compound, space group, case, functional, V/N [Å^3/atom]
Y10PN, P2/m, -, vdW-DF3-opt2, 28
VSi, "P213, No. 198", -, MS1, 13
Hf8Pd, I4/mmm, -, MACE-MPA-0 (machine-learned potential), 21
YZn6Sb, P4/mmm, -, MACE-MPA-0 (machine-learned potential), 19
TiCo2Si, Fm-3m, -, HSE, 12
InSnI3, "C2/m, No. 12", -, r²SCAN+SOC, 42
CsSnTlCl6, "P312, No. 149", -, r²SCAN, 38
BePbSb2, "I-42d, No. 122", +2% biaxial strain in the (100) plane, HSE, 30
LN-type ZnSnO3, -, -, HSE, 11
Cr3Si-type Mo3Sn, -, +1.6% biaxial strain in the (110) plane, r²SCAN, 17
GeSi3, "Cmcm, No. 63", -2.25% biaxial strain in the (001) plane, PET-MAD-S 1.6 (machine-learned potential), 20
HfS2, "P63mc, No. 186", -, DFT-LDA, 21
Al2Ga2SbAs3, "Pmm2, No. 25", -0.75% biaxial strain in the (001) plane, DFT-LDA, 24
Ti2TaNbN4, "I4/mmm, No. 139", -, HISS+SOC, 10
Rh3PtGa2, P2/m, +3% biaxial strain in the (001) plane, r²SCAN, 14
InBiTa2O8, P-1, +0.8% biaxial strain in the (001) plane, MACE-MPA-0 (machine-learned potential), 13
SrCaO4, "C2, No. 5", +3% biaxial strain in the (001) plane, PET-OMat-S (machine-learned potential), 15
Ta2Si, "I4/mcm, No. 140", +2.4% uniaxial strain along [100], MACE-MPA-0 (machine-learned potential), 16
GdScO2, "R-3m, No. 166", -, MS-B86bl, 18
CuZn2AlTe4, I-42m, -, r²SCAN, 28
PtAu, Pmma, -, PET-OMAD-S (machine-learned potential), 16
Ba2LuPO6, Fm-3m, +1.6% biaxial strain in the (001) plane, HSE, 13
MgHgS2, "C2/m, No. 12", -, PET-MAD-S 1.6 (machine-learned potential), 23
Sr2NiAl2Ga, "P-6m2, No. 187", -, BLYP, 26